Relaxed structures from a DFT study of these cases:
- an O vacancy with 2 Al in place of 2 Hf beside it near the interface of monoclinic HfO2(001) on amorphous SiO2
- an O vacancy near the interface of monoclinic HfO2(001) on amorphous SiO2

They can include metastable forms and reference structures, such as a clean host or a free molecule. Learned potentials proposed many of the starting structures, and made any amorphous part.

A periodic cell (Al2Hf48O177Si39, charge -2), relaxed in HSE06:
266
Lattice="11.4649 0 0 0.1224 11.5557 0 0 0 26.6217" pbc="T T T"
O 10.505 1.847 0.143
O 0.525 4.103 0.091
O 2.876 8.664 0.126
O 7.937 8.845 0.128
O 3.463 11.347 0.121
O 1.168 6.762 0.228
O 6.169 4.176 0.323
O 2.78 2.322 0.529
O 9.631 5.328 0.541
O 0.588 9.333 0.54
O 7.468 0.284 0.63
Hf 5.701 11.435 0.707
O 5.431 7.051 0.812
Hf 3.523 6.804 1.017
Hf 9.995 9.043 1.01
Hf 0.786 2.255 1.269
Hf 7.757 4.516 1.284
Hf 4.735 3.218 1.415
Hf 9.121 0.82 1.452
Hf 0.126 5.615 1.625
Hf 2.409 10.122 1.599
Hf 6.811 8.022 1.72
O 1.207 0.345 1.811
O 8.318 2.716 1.839
O 3.618 4.914 1.782
O 5.857 9.772 1.915
O 10.626 7.381 2.028
O 5.47 1.468 2.363
O 10.124 10.717 2.413
O 7.739 6.198 2.485
O 0.909 3.803 2.574
O 3.287 8.385 2.604
O 8.614 8.699 2.75
O 10.825 1.768 2.771
O 6.298 4.044 2.836
O 1.694 6.3 2.83
O 3.851 10.985 2.825
O 10.326 5.147 3.25
O 8.138 0.587 3.309
O 3.55 2.878 3.253
O 1.242 9.762 3.294
O 5.894 7.622 3.528
Hf 0.214 0.028 3.701
Hf 7.141 2.328 3.728
Hf 2.621 4.643 3.74
Hf 9.493 7.005 3.754
Hf 4.839 9.387 3.801
Hf 3.959 1.08 4.08
Hf 10.865 3.382 4.207
Hf 6.314 5.718 4.217
Hf 1.772 7.96 4.186
Hf 8.658 10.333 4.152
O 1.932 0.802 4.452
O 8.858 3.059 4.531
O 4.321 5.429 4.493
O 6.652 10.064 4.5
O 11.227 7.583 4.598
O 5.859 1.352 5.054
O 1.313 3.67 5.124
O 8.221 5.97 5.133
O 10.537 10.6 5.06
O 3.647 8.29 5.192
O 11.161 1.51 5.371
O 6.599 3.808 5.373
O 2.071 6.111 5.43
O 8.962 8.423 5.402
O 4.384 10.762 5.387
O 3.59 2.058 5.93
O 1.362 9.006 5.945
O 10.5 4.425 5.973
O 8.274 11.342 5.961
O 5.964 6.608 6.081
Hf 1.591 1.751 6.356
Hf 8.473 4.1 6.373
Hf 3.93 6.383 6.424
Hf 10.852 8.646 6.398
Hf 6.273 11.004 6.361
Hf 9.892 0.483 6.764
Hf 5.316 2.779 6.76
Hf 0.772 5.091 6.839
Hf 3.112 9.69 6.808
Hf 7.705 7.387 6.855
O 4.332 4.54 7.143
O 6.727 9.17 7.141
O 2.132 11.47 7.105
O 8.989 2.303 7.179
O 11.332 6.889 7.277
O 10.865 10.333 7.639
O 6.201 1.089 7.691
O 1.647 3.376 7.725
O 8.581 5.686 7.784
O 4.027 7.977 7.792
O 7.009 3.679 7.924
O 0.091 1.313 7.989
O 2.446 5.939 8.046
O 4.783 10.548 7.978
O 9.373 8.219 8.069
O 2.033 9.306 8.525
O 8.872 0.169 8.577
O 4.259 2.444 8.568
O 11.169 4.728 8.65
O 6.683 7.08 8.698
Hf 7.888 1.956 8.962
Hf 3.276 4.201 8.997
Hf 5.688 8.844 8.996
Hf 1.031 11.086 8.961
Hf 10.242 6.538 9.136
Hf 4.672 0.632 9.403
Hf 9.435 9.903 9.412
Hf 0.052 2.883 9.451
Hf 7.088 5.205 9.459
Hf 2.492 7.568 9.499
O 2.635 0.272 9.759
O 5.04 4.993 9.807
O 7.44 9.559 9.773
O 9.514 2.687 9.965
O 0.549 7.092 9.986
O 11.338 9.825 10.089
O 6.635 0.809 10.276
O 1.948 3.126 10.329
O 7.037 3.329 10.376
O 8.949 5.366 10.403
O 4.434 7.741 10.414
O 5.152 10.235 10.546
O 0.227 0.89 10.592
O 2.8 5.568 10.627
O 9.717 7.878 10.802
O 4.355 1.602 11.144
O 2.158 8.855 11.116
O 9.166 10.975 11.183
O 11.225 3.877 11.307
Al 9.402 3.889 11.487
O 6.704 6.15 11.501
Hf 2.159 1.177 11.604
Hf 4.713 5.935 11.601
Hf 7.187 10.482 11.642
Hf 0.153 8.359 11.727
Hf 6.27 2.195 11.811
Al 10.536 0.167 11.984
Hf 1.545 4.58 12.044
Hf 3.878 9.5 11.958
Hf 8.438 7.001 12.382
O 7.626 8.782 12.434
O 2.996 11.153 12.431
O 8.295 2.794 12.516
O 5.135 3.829 12.539
O 1.474 6.88 12.54
O 11.261 10.146 12.654
O 2.584 2.884 12.838
O 7.252 0.653 12.877
O 9.38 5.018 12.934
O 0.565 0.736 13.04
O 4.014 7.708 13.012
O 5.514 10.489 13.067
O 3.309 5.375 13.201
O 10.498 7.157 13.262
Si 8.672 1.434 13.436
Si 4.059 3.059 13.511
Si 2.725 6.852 13.558
O 4.824 1.572 13.652
O 0.48 4.823 13.666
Si 10.565 5.6 13.893
Si 0.663 10.949 14.045
O 1.592 9.485 14.08
Si 5.092 0.019 14.228
O 8.03 6.836 14.376
O 3.942 3.563 15.005
O 10.754 10.781 14.983
O 8.23 1.766 15.065
O 2.332 7.221 15.087
O 4.011 10.935 15.057
O 1.443 0.134 15.303
O 6.206 0.218 15.363
O 10.34 5.304 15.492
Si 1.603 8.626 15.462
O 8.949 8.956 15.673
Si 8.18 7.528 15.798
O 11.537 8.458 15.926
Si 10.379 9.607 15.995
Si 7 1.417 16.078
Si 2.787 11.028 16.081
O 6.048 2.736 16.369
Si 4.648 3.564 16.437
O 6.723 7.77 16.442
O 2.421 9.502 16.553
O 4.787 5.129 16.824
Si 10.197 5.708 17.04
O 8.93 6.701 17.013
O 3.144 0.296 17.387
O 3.549 2.919 17.425
O 10.358 10.182 17.497
O 7.313 0.787 17.565
O 0.078 6.443 17.569
O 4.524 7.705 17.655
Si 6.035 8.324 17.767
O 6.311 9.909 17.805
Si 4.162 6.14 17.924
O 2.58 5.965 18.112
Si 2.991 1.653 18.229
O 10 4.526 18.188
O 1.44 1.813 18.641
Si 7.081 11.11 18.578
Si 1.144 6.287 18.756
Si 10.095 10.534 19.023
O 6.576 7.751 19.206
O 4.901 5.705 19.296
O 8.493 10.668 19.261
O 10.767 0.334 19.377
O 3.906 1.601 19.546
O 1.236 7.629 19.636
Si 10.672 4.296 19.672
O 0.622 5.087 19.709
Si 0.38 1.443 19.805
O 6.032 11.456 19.767
O 10.728 9.377 19.978
O 10.967 2.765 20.066
Si 6.078 6.483 20.065
O 7.322 5.501 20.313
O 1.838 10.028 20.427
Si 0.705 8.859 20.505
Si 4.813 0.766 20.563
O 9.732 4.837 20.881
O 1.226 0.932 21.114
O 5.729 1.776 21.421
Si 8.276 5.021 21.52
O 5.43 6.867 21.512
Si 2.234 11.173 21.514
O 3.841 11.475 21.457
O 5.16 4.239 21.996
O 7.674 3.604 22.1
O 0.559 8.448 22.072
Si 6.17 3.017 22.326
Si 5.008 5.74 22.592
O 8.28 6.188 22.67
O 1.76 10.582 22.972
O 3.53 5.884 23.163
Si 0.772 9.336 23.407
O 6.005 2.45 23.844
O 6.005 5.852 23.858
O 10.81 9.853 23.938
Si 7.402 6.619 23.983
O 7.122 8.179 24.262
O 10.131 0.718 24.364
O 1.716 4.675 24.4
O 11.239 2.995 24.461
O 8.305 10.399 24.502
O 3.509 1.448 24.609
Si 3.218 5.195 24.606
O 1.348 8.441 24.622
O 10.727 5.518 24.786
Si 9.826 10.771 24.815
Si 4.794 2.438 24.898
O 4.155 3.908 24.925
Si 0.337 4.37 25.107
Si 11.097 1.619 25.248
O 8.168 6.04 25.286
Si 7.286 9.421 25.314
O 1.13 1.071 25.697
O 5.964 10.221 25.728
O 3.444 6.217 25.771
Si 9.694 6.238 25.794
Si 2.763 1.11 26.013
O 10.143 7.745 26.022
Si 1.38 8.244 26.224
O 5.217 1.854 26.365
O 9.985 10.763 26.426

A periodic cell (Al2Hf48O177Si39, charge -2), relaxed in HSE06:
266
Lattice="11.4649 0 0 0.1224 11.5557 0 0 0 26.6217" pbc="T T T"
O 10.535 1.852 0.149
O 0.545 4.104 0.088
O 2.916 8.661 0.129
O 7.97 8.838 0.104
O 3.505 11.361 0.111
O 1.194 6.766 0.225
O 6.259 4.173 0.331
O 2.843 2.339 0.527
O 9.653 5.347 0.49
O 0.632 9.349 0.547
O 7.514 0.295 0.633
Hf 5.751 11.444 0.696
O 5.471 7.06 0.82
Hf 3.563 6.809 1.045
Hf 10.041 9.044 1.005
Hf 0.836 2.264 1.258
Hf 7.84 4.515 1.299
Hf 4.809 3.216 1.389
Hf 9.176 0.812 1.455
Hf 0.178 5.62 1.607
Hf 2.477 10.139 1.593
Hf 6.868 8.024 1.704
O 1.269 0.358 1.802
O 3.711 4.911 1.786
O 8.397 2.716 1.855
O 5.928 9.782 1.909
O 10.68 7.382 2.012
O 5.537 1.479 2.341
O 10.196 10.723 2.432
O 7.806 6.212 2.478
O 0.983 3.819 2.561
O 3.363 8.412 2.603
O 8.678 8.713 2.735
O 10.895 1.78 2.767
O 1.787 6.317 2.782
O 3.93 11.005 2.813
O 6.385 4.048 2.861
O 3.637 2.891 3.243
O 10.381 5.152 3.222
O 8.211 0.597 3.317
O 1.321 9.788 3.29
O 5.974 7.639 3.528
Hf 0.3 0.052 3.698
Hf 7.244 2.346 3.742
Hf 2.715 4.658 3.711
Hf 9.568 7.023 3.744
Hf 4.933 9.412 3.792
Hf 4.059 1.102 4.067
Hf 10.946 3.4 4.192
Hf 6.406 5.734 4.212
Hf 1.861 7.979 4.163
Hf 8.751 10.342 4.153
O 2.026 0.845 4.422
O 8.947 3.073 4.542
O 4.411 5.444 4.479
O 6.746 10.092 4.491
O 11.312 7.618 4.562
O 5.959 1.375 5.057
O 1.402 3.695 5.102
O 8.307 5.994 5.117
O 10.642 10.614 5.08
O 3.739 8.314 5.174
O 11.25 1.532 5.361
O 6.715 3.837 5.432
O 2.163 6.142 5.38
O 9.05 8.452 5.381
O 4.484 10.787 5.385
O 3.7 2.093 5.922
O 10.589 4.468 5.936
O 1.466 9.034 5.922
O 8.385 11.351 5.976
O 6.05 6.641 6.067
Hf 1.696 1.796 6.318
Hf 8.584 4.121 6.401
Hf 4.021 6.42 6.39
Hf 10.951 8.707 6.36
Hf 6.382 11.017 6.364
Hf 9.998 0.504 6.785
Hf 5.428 2.79 6.775
Hf 0.874 5.131 6.791
Hf 7.781 7.418 6.832
Hf 3.212 9.72 6.784
O 2.225 11.501 7.037
O 4.472 4.58 7.12
O 6.802 9.187 7.118
O 9.11 2.33 7.188
O 11.444 6.946 7.216
O 6.339 1.095 7.709
O 1.754 3.42 7.693
O 8.659 5.725 7.748
O 10.991 10.343 7.689
O 4.116 8.024 7.758
O 0.221 1.353 7.966
O 2.555 5.974 7.987
O 9.471 8.277 8.035
O 4.901 10.579 8.001
O 7.135 3.666 8.071
O 2.123 9.378 8.509
O 9.007 0.211 8.605
O 4.406 2.486 8.563
O 11.254 4.791 8.557
O 6.796 7.137 8.694
Hf 1.227 11.191 8.918
Hf 8.077 2.006 9.045
Hf 3.445 4.276 8.963
Hf 5.762 8.885 9.029
Hf 10.381 6.631 9.067
Hf 4.919 0.676 9.383
Hf 0.254 2.978 9.383
Hf 9.534 9.898 9.413
Hf 7.196 5.287 9.491
Hf 2.631 7.61 9.462
O 2.869 0.38 9.597
O 7.522 9.677 9.708
O 5.213 4.938 9.808
O 9.757 2.668 9.94
O 0.636 7.187 9.942
O 6.815 1.009 10.338
O 2.106 3.242 10.266
O 9.106 5.599 10.333
O 4.541 7.786 10.326
O 11.422 10.186 10.263
O 0.542 1.019 10.582
O 2.951 5.648 10.558
O 7.624 3.509 10.742
O 5.257 10.313 10.686
O 9.855 8.089 10.755
O 4.5 1.675 11.107
O 11.312 4.102 11.118
O 2.214 8.821 11.051
Al 9.467 4.038 11.214
O 9.218 11.056 11.21
Hf 2.533 1.343 11.411
O 6.807 6.246 11.428
Hf 4.787 5.976 11.617
Hf 7.269 10.547 11.614
Al 10.946 11.459 11.556
Hf 0.34 8.298 11.782
Hf 1.598 4.631 12.006
Hf 6.405 2.301 12.073
Hf 3.842 9.579 12.137
Hf 8.478 7.073 12.343
O 2.751 11.225 12.308
O 1.5 6.695 12.448
O 7.667 8.851 12.43
O 5.203 4.041 12.502
O 2.653 2.958 12.782
O 9.343 4.866 12.828
O 11.383 10.078 12.817
O 6.516 0.404 12.894
O 4.149 7.583 12.874
O 10.892 0.893 13.042
O 10.509 7.018 13.148
O 3.332 5.369 13.187
O 7.833 2.615 13.415
Si 4.059 3.391 13.529
Si 2.745 6.952 13.521
O 5.031 10.331 13.529
O 4.948 1.96 13.632
O 0.456 4.667 13.607
O 2.069 8.738 13.583
Si 10.55 5.452 13.79
Si 11.387 11.24 14.021
Si 5.204 0.296 14.142
O 7.925 6.812 14.276
Si 8.901 2.577 14.653
O 1.28 11.464 14.851
O 3.738 0.396 14.983
O 3.801 3.729 15.056
O 10.281 10.789 15.12
O 2.437 7.032 15.157
Si 1.861 8.573 15.204
O 10.321 5.375 15.406
O 6.195 0.385 15.45
O 0.333 8.715 15.715
Si 2.645 11.26 15.698
Si 8.049 7.36 15.77
O 9.14 8.557 15.804
O 8.005 2.211 16.008
O 2.778 9.653 15.963
Si 10.403 9.485 16.072
O 6.645 7.883 16.371
Si 6.642 1.514 16.497
Si 4.244 3.591 16.574
O 5.546 2.682 16.751
O 8.534 6.289 16.916
O 4.507 5.112 17.034
Si 9.987 5.594 16.962
O 2.377 0.352 17.166
O 3.013 2.962 17.411
O 4.343 7.736 17.534
O 11.132 6.57 17.607
O 10.395 9.962 17.612
Si 5.849 8.332 17.684
O 6.021 9.922 17.842
O 6.872 0.806 17.944
O 9.941 4.34 18.03
O 2.253 6.139 18.004
Si 3.849 6.246 17.955
Si 2.621 1.588 18.142
Si 0.831 6.355 18.709
Si 6.814 10.993 18.76
O 1.214 1.813 18.875
O 6.381 7.736 19.116
Si 9.919 10.448 19.067
O 3.804 1.25 19.187
O 8.304 10.494 19.2
O 10.48 0.322 19.381
O 4.463 5.952 19.429
Si 10.488 4.247 19.573
O 0.421 5.071 19.61
O 0.96 7.652 19.646
Si 0.073 1.409 19.92
O 10.692 2.758 20.147
Si 5.818 6.556 20.052
O 5.862 11.219 20.066
O 7.004 5.481 20.208
O 10.513 9.402 20.16
Si 4.587 0.72 20.483
O 1.639 10.038 20.467
O 9.481 4.921 20.646
Si 0.514 8.86 20.579
O 5.402 1.932 21.177
O 0.844 0.872 21.261
Si 8.052 5.029 21.348
O 3.435 0.075 21.455
O 5.362 6.977 21.562
Si 1.996 11.196 21.559
O 7.513 3.581 21.912
O 5.047 4.34 22.011
O 0.475 8.397 22.134
Si 5.994 3.04 22.172
O 8.138 6.176 22.519
Si 4.954 5.835 22.632
O 1.66 10.559 23.028
O 3.489 5.969 23.236
Si 0.715 9.29 23.457
O 5.917 2.375 23.662
O 5.974 5.922 23.884
Si 7.402 6.643 23.904
O 10.758 9.789 24.007
O 7.175 8.211 24.211
O 10.184 0.702 24.366
O 1.774 4.578 24.418
O 11.22 3.006 24.464
O 8.296 10.461 24.529
O 3.501 1.455 24.591
Si 3.245 5.175 24.636
O 1.36 8.413 24.641
Si 4.813 2.417 24.83
O 10.818 5.556 24.765
Si 9.825 10.782 24.844
O 4.235 3.913 24.898
Si 0.367 4.362 25.1
O 8.252 6.058 25.146
Si 11.121 1.627 25.254
Si 7.305 9.425 25.299
O 1.161 1.112 25.72
Si 9.739 6.259 25.742
O 5.978 10.206 25.733
O 3.454 6.158 25.834
Si 2.8 1.127 26.013
O 10.181 7.761 26.019
Si 1.415 8.247 26.239
O 5.278 1.853 26.297
O 10.002 10.784 26.455
